mBJ predicts that the point defect Ge_{As} in MgSnPAs [I2₁2₁2₁] (substitution level 1/8) has a total magnetization of the cell of 1 Bohr magnetons and a max. atomic spin moment m_s of 0.334 Bohr magnetons.

LAK gives the point defect Va_{Ge}× (site 1 of 3) in Ge₃Si₃N₈ [Cc] (28-atom supercell) a total magnetization of the cell of 2 Bohr magnetons and a max. atomic spin moment m_s of 0.720 Bohr magnetons.

LAK predicts that Hg substituting for Al (site 1 of 2) in InGaAl2N4 [I-4] (1 in 8) has a total magnetization of the cell of 1 Bohr magnetons and a max. atomic spin moment m_s of 0.166 Bohr magnetons.

r2SCAN meta-GGA gives the point defect F_{O} in layered LiCrO₂ (substitution level 1/14) (remark: not the ground state) a total magnetization of the cell of 22 Bohr magnetons and a max. atomic spin moment m_s of 3.149 Bohr magnetons.

HSEsol gives a neutral P vacancy (site 6 of 6) in InGaAl4P6 [P3m1] (36-atom cell) (remark: doubtful) a total magnetization of the cell of 1 Bohr magnetons.

vdW-DF2 gives Si substituting for P in Sr3Ca3As4P2 [P-62m] (1 in 6) (remark: doubtful) a total magnetization of the cell of 0.499 Bohr magnetons and a max. atomic spin moment m_s of 0.068 Bohr magnetons.

r2SCAN meta-GGA gives Pb substituting for In (site 3 of 4) in In4Al3As2Sb5 [Cm] (1 in 12) (remark: doubtful) a total magnetization of the cell of 0.395 Bohr magnetons and a max. atomic spin moment m_s of 0.056 Bohr magnetons.

mBEEF gives the point defect La_{Ba} in BaCrS₂ [P4/nmm] (substitution level 1/8) (remark: doubtful) a total magnetization of the cell of 0.110 Bohr magnetons and a max. atomic spin moment m_s of 3.740 Bohr magnetons.

rVV10 gives the point defect P_{Se} (next to 2 Pt and 1 Te) in Pt₂SSe₂Te [P2₁] (P doping level: 6.25%) (remark: doubtful: the moment doesn't fit the electron count, so bands are partly filled on this k-mesh) a total magnetization of the cell of 0.653 Bohr magnetons and a max. atomic spin moment m_s of 0.106 Bohr magnetons.

optB86b-vdW predicts that the point defect Pb_{Bi} (6-fold site) in ScBi₃O₆ [P2₁/c] (substitution level 1/12) has a total magnetization of the cell of 0.953 Bohr magnetons and a max. atomic spin moment m_s of 0.192 Bohr magnetons.

DFT-LDA predicts that S substituting for As in Cs2GeAs2 [Ibam] (1 in 12) has a total magnetization of the cell of 0.984 Bohr magnetons and a max. atomic spin moment m_s of 0.237 Bohr magnetons.

r2SCAN meta-GGA gives Co substituting for Mg in MgO2 [Pa-3] (1 in 16) (remark: doubtful: two programs disagree under PBEsol) a total magnetization of the cell of 3 Bohr magnetons and a max. atomic spin moment m_s of 2.609 Bohr magnetons.

r2SCAN meta-GGA gives Cr substituting for Si in beta-cristobalite SiO2 [I-42d] (1 in 16) a total magnetization of the cell of 2 Bohr magnetons and a max. atomic spin moment m_s of 1.609 Bohr magnetons.

r2SCAN meta-GGA predicts that the point defect Cd_{Na} in Na₂MgH₄Se₂O₁₀ [P1̄] (substitution level 1/4) has a total magnetization of the cell of 1 Bohr magnetons and a max. atomic spin moment m_s of 0.409 Bohr magnetons.

DFT-LDA gives the point defect Sb_{Te} (4-fold site) in Cs₂Te₃ [Immm] (substitution level 1/21) a total magnetization of the cell of 1 Bohr magnetons and a max. atomic spin moment m_s of 0.563 Bohr magnetons.

PBEsol+SOC gives a neutral Sc-on-Cr antisite in ScCrS3 [R-3] (30-atom cell) a total magnetization of the cell of 15 Bohr magnetons, a max. atomic spin moment m_s of 2.821 Bohr magnetons and a maximum on-site orbital magnetic moment (absolute value) of 0.024 Bohr magnetons.

GGA-PBEsol gives the point defect C_{N} (3-fold site) in KH₈N₃ [C222₁] (substitution level 1/18) a total magnetization of the cell of 1 Bohr magnetons and a max. atomic spin moment m_s of 0.206 Bohr magnetons.

GGA-PBEsol predicts that the point defect As_{Se} in Cu₂InAlS₂Se₂ [C2] (substitution level 1/10) (remark: doubtful) has a total magnetization of the cell of 0.439 Bohr magnetons and a max. atomic spin moment m_s of 0.057 Bohr magnetons.

mTASK predicts that the point defect Si_{O} (4-fold site) in BaZrO₃ [I4/mcm] (substitution level 1/24) has a total magnetization of the cell of 1.996 Bohr magnetons and a max. atomic spin moment m_s of 0.548 Bohr magnetons.

MS1 predicts that Bi substituting for Ta in M-type GdTaO4 [C2/c] (1 in 4) (remark: doubtful) has a total magnetization of the cell of 14 Bohr magnetons and a max. atomic spin moment m_s of 6.820 Bohr magnetons.

PBEsol+SOC gives the point defect Rb_{Ba} in BaGd₂PdO₅ [P4/mbm] (substitution level 1/4) (remark: doubtful) a total magnetization of the cell of 54.73 Bohr magnetons, a max. atomic spin moment m_s of 6.726 Bohr magnetons and a maximum on-site orbital magnetic moment (absolute value) of 0.016 Bohr magnetons.

vdW-DF-cx gives the point defect Ir_{Mg} in chalcopyrite MgSiP₂ [I4̄2d] (substitution level 1/10) (remark: doubtful: the moment doesn't fit the electron count, so bands are partly filled on this k-mesh) a total magnetization of the cell of 0.549 Bohr magnetons and a max. atomic spin moment m_s of 0.191 Bohr magnetons.

HSE06 hybrid DFT gives the point defect Va_{In}× in KInH [R3̄m] (24-atom supercell) (remark: doubtful) a total magnetization of the cell of 0.500 Bohr magnetons and a max. atomic spin moment m_s of 0.032 Bohr magnetons.

GGA-PBEsol gives the point defect Va_{N}× (next to 4 Ta) in MgTa₂N₄ [Cmcm] (42-atom supercell) (remark: doubtful) a total magnetization of the cell of 0.331 Bohr magnetons and a max. atomic spin moment m_s of 0.016 Bohr magnetons.